Simulation summary

compound; symmetry; system; method; remark; formation energy E_f [eV]
CaLa9Y2; P4/mmm; Ca(i)⁰ center, 24-atom supercell, referenced to the pure elements; hybrid DFT (HSE06); doubtful: it includes the strain energy of another functional's geometry; 1.1
Cr3RuV4; Pmmm; Va(V)⁰ center (next to 4 Cr and 4 Ru), 32-atom supercell, referenced to the pure elements; DFT (PBEsol); -; 3.6
Au4Mg2Ni; I4/mmm; Va(Ni)⁰ center, 28-atom supercell, referenced to the pure elements; DFT (r2SCAN); -; 1.0
Nb3Ru; Pm-3n; Va(Ru)⁰ center, Ru-rich environment, 32 atoms per supercell; PET-OMat-S (machine-learned potential); -; 3.2
N4OTi8; P-4m2; Va(Ti)⁰ center (next to 3 N), 26-atom supercell, referenced to the pure elements; PET-OMat-S (machine-learned potential); -; 2.9
Pt2Ni12Si7; P-6; neutral Pt vacancy (site 2 of 2), 42-atom cell, from the pure elements; TM; doubtful: it includes the strain energy of another functional's geometry; 1.7
As3Ga7P3Sb; Cm; Sb(As)⁰ center (site 3 of 3), 42-atom supercell, referenced to the pure elements; hybrid DFT (HSE06); doubtful: it includes the strain energy of another functional's geometry; 0.8
Ge9Si2Sn5; Cm; Va(Sn)⁰ center (site 5 of 5), 48-atom supercell, referenced to the pure elements; r²SCAN+D3(BJ); doubtful; 2.3
W2SnS4Se2; -; neutral Sn-on-Se antisite (8-fold site) in a sheet, 27-atom cell, from the pure elements; LAK; doubtful: it includes the strain energy of another functional's geometry; 2.0
Zn7Al; Fm-3m; neutral Al vacancy, 32-atom cell, Al-rich; DFT (PBEsol); doubtful; 0.6
Ca5GaGe2; I4/mcm; Ge(Ga)⁰ center, 32-atom supercell, referenced to the pure elements; SevenNet-0 (machine-learned potential); -; -0.8
CaIrSn3; I4mm; Sn(i)⁰ center, 25-atom supercell, referenced to the pure elements; r²SCAN+SOC; doubtful: it includes the strain energy of another functional's geometry; 1.1
In4N3As; P3m1; neutral In vacancy (site 3 of 4), 32-atom cell, from the pure elements; DFT (r2SCAN); doubtful; 0.3
BaPPd2; I41/amd; C(i)⁰ center, 32-atom supercell, referenced to the pure elements; DFT (r2SCAN); -; 2.2
MnO8Rh2Te; P2/m; Mn(Rh)⁰ center, 24-atom supercell, referenced to the pure elements; DFT (PBEsol); doubtful; -2.6
Pt9Sc2Y; P4/mmm; Va(Pt)⁰ center (site 3 of 4), 24-atom supercell, referenced to the pure elements; TM; doubtful: it includes the strain energy of another functional's geometry; 2.7
Yb5Cu2Cd; I4/mcm; neutral Cd-on-Yb antisite (14-fold site), 32-atom cell, from the pure elements; DFT (PBEsol); -; -0.1
AlCu6Mg; P-6m2; C(i)⁰ center, 24-atom supercell, referenced to the pure elements; mBEEF; doubtful: it includes the strain energy of another functional's geometry; 2.6
GeNb6Pt; Pm-3; Va(Ge)⁰ center, 32-atom supercell, referenced to the pure elements; hybrid DFT (HSE06); doubtful: it includes the strain energy of another functional's geometry; 3.7
SrLaY2Co; P4/mmm; neutral Y-on-Sr antisite, 30-atom cell, from the pure elements; DFT (r2SCAN); -; 0.0
Al3La2Pt; R-3m; N(i)⁰ center, 24-atom supercell, referenced to the pure elements; DFT (r2SCAN); -; -0.9
AgAl6CuNi2; P3m1; Va(Ni)⁰ center (site 1 of 2), 40-atom supercell, referenced to the pure elements; DFT (LDA); doubtful: it includes the strain energy of another functional's geometry; 2.1
HfNiP; Pnma; Va(Ni)⁰ center, 24-atom supercell, referenced to the pure elements; PET-OMat-S (machine-learned potential); -; 1.1
Ba5Bi2P; P-1; Va(Bi)⁰ center, 32-atom supercell, referenced to the pure elements; PET-OMat-S (machine-learned potential); -; 2.7